Simulation summary

- the reaction BH3* → BH2* + H* on Ru(0001) precovered with 1.3 hfac per nm², 1.59 nm² cell, hfac: hexafluoroacetylacetonate: optB88-vdW//rev-vdW-DF2 (remark: not checked against measurements) reaction energy with each species adsorbed separately 0.13 eV